r2SCAN meta-GGA gives the (1 1 0) facet of TiZrCN (space group No. 123) (film thickness 11.2 Å) a work function of 3.03 eV.
PET-OMat-S (machine-learned potential) gives the (0 0 1) facet of molybdenum (space group No. 229) (film thickness 9.4 Å) a surface energy of 3.14 J/m². Measurements on Mo (Im-3m) find a mean surface energy of 1.96 J/m² (solid at melting point).
DFT (PBEsol) predicts that the (0 0 1) facet of cubic zirconium mononitride (film thickness 9.1 Å) has a surface energy of 1.66 J/m².
DFT (PBE) predicts that P substituting for Te in a sheet of In2TeSe (25% P) has a height between the outermost atoms of 5.453 Å, a mean distance from the doped site to its 3 nearest neighbours of 2.528 Å and a change in area per atom of -0.406 %.